First-principles data

According to SOGGA, Sc8Ru6CoRh (Cmmm) (remark: doubtful: it includes the strain energy of another functional's geometry) has a mixing enthalpy with respect to I4/mmm Sc4Ru3Co and I4/mmm Sc4Ru3Rh of 0.419 meV atom⁻¹.